Al1 Ga1 (R3̄m) (+3% biaxial strain in the (10-10) plane) was studied in DFT (LDA), where its density of electronic states g(E) within roughly 0.2 eV on either side of the Fermi level equals 0.382 states/eV per atom and its half-trace of the in-plane stress tensor (compression negative) equals 0.448 GPa.
Within DFT (PBE), Re1 Si1 Y1 (P4/nmm) is found to have a density of electronic states g(E) within roughly 0.2 eV on either side of the Fermi level of 0.853 states/eV per atom.
Bi1 Ga1 In2 P2 (P3m1) (-0.5% biaxial strain in the (0001) plane) was studied in MS2, where its density of electronic states g(E) within roughly 0.2 eV on either side of the Fermi level equals 0.029 states/eV per atom.
An ultrathin sheet of Mo1 Nb1 S2 Se2 was studied in DFT (PBE), where its density of electronic states g(E) within roughly 0.2 eV on either side of the Fermi level equals 0.548 states/eV per atom.
Within DFT (PBE), Sc6RhTe2 (P-62m) is found to have a density of electronic states g(E) within roughly 0.2 eV on either side of the Fermi level of 1.107 states/eV per atom.
Within rev-vdW-DF2, Pd1 Pt1 Si2 (Pmc2₁) (-2% uniaxial strain along [001]) is found to have a density of electronic states g(E) within roughly 0.2 eV on either side of the Fermi level of 0.246 states/eV per atom, a ΔE vs. the undeformed cell of 3.669 meV atom⁻¹ and a longitudinal stress in uniaxial tension (+) or compression (−) of -3.867 GPa.
Within DFT (r2SCAN), Br2 Mo1 P2 W1 (P6̄m2) is found to have a density of electronic states g(E) within roughly 0.2 eV on either side of the Fermi level of 0.931 states/eV per atom.
Mo1 Nb1 S4 (P6̄m2) was studied in r²SCAN+D3(BJ), where its density of electronic states g(E) within roughly 0.2 eV on either side of the Fermi level equals 0.448 states/eV per atom, its G_VRH equals 33.28 GPa, its VRH-averaged elastic modulus E equals 83.76 GPa, its c11 equals 206.8 GPa, its c12 equals 66.21 GPa and its c13 equals 8.95 GPa.
hexagonal Pd2Ge (P-62m) was studied in RPBE, where its density of electronic states g(E) within roughly 0.2 eV on either side of the Fermi level equals 0.215 states/eV per atom.
TaCo2 (Fd-3m) (+0.5% biaxial strain in the (111) plane) was studied in DFT (LDA), where its density of electronic states g(E) within roughly 0.2 eV on either side of the Fermi level equals 1.466 states/eV per atom, its spin polarization around the Fermi energy equals -11.01 % and its largest local spin magnetic moment μ_spin equals 0.250 μ_B.
Within DFT (PBE), Au1 Cr1 Te2 (P3̄m1) (-2% biaxial strain in the (11-20) plane) is found to have a density of electronic states g(E) within roughly 0.2 eV on either side of the Fermi level of 0.367 states/eV per atom, an average vF of 5.134 10⁵ m/s, a spin polarization around the Fermi energy of 25.75 %, a largest local spin magnetic moment μ_spin of 3.197 μ_B, a ΔE vs. the undeformed cell of 4.807 meV atom⁻¹ and a half-trace of the in-plane stress tensor (compression negative) of -1.568 GPa.
Within DFT (PBE), NiSi (Pmmn) (+2.4% uniaxial strain along [010], other dimensions held) is found to have a density of electronic states g(E) within roughly 0.2 eV on either side of the Fermi level of 0.295 states/eV per atom, an average vF of 5.530 10⁵ m/s, a ΔE vs. the undeformed cell of 4.255 meV atom⁻¹ and a longitudinal stress in uniaxial tension (+) or compression (−) of 4.752 GPa.
Cd2 Se2 Sn1 Te1 (P3m1) (on the lattice of SnGe2Se2Te) was studied in DFT (LDA), where its density of electronic states g(E) within roughly 0.2 eV on either side of the Fermi level equals 0.156 states/eV per atom.
Within DFT (r2SCAN), C3 Si2 Zr5 (R3̄m) (at 12 GPa) (remark: doubtful: the average over energy may be far from the value at the Fermi level itself, and can even change the other way) is found to have a density of electronic states g(E) within roughly 0.2 eV on either side of the Fermi level of 0.294 states/eV per atom.
Within DFT (LDA), Al2 Ni1 Ta1 (I4/mmm) (at 4.5 GPa) is found to have a density of electronic states g(E) within roughly 0.2 eV on either side of the Fermi level of 0.783 states/eV per atom and an average vF of 2.761 10⁵ m/s.
Within DFT (r2SCAN), Si6 Ti1 W1 Zr1 (P2) (+0.75% biaxial strain in the (001) plane) is found to have a density of electronic states g(E) within roughly 0.2 eV on either side of the Fermi level of 0.243 states/eV per atom, a ΔE vs. the undeformed cell of 2.187 meV atom⁻¹ and a half-trace of the in-plane stress tensor (compression negative) of 3.151 GPa.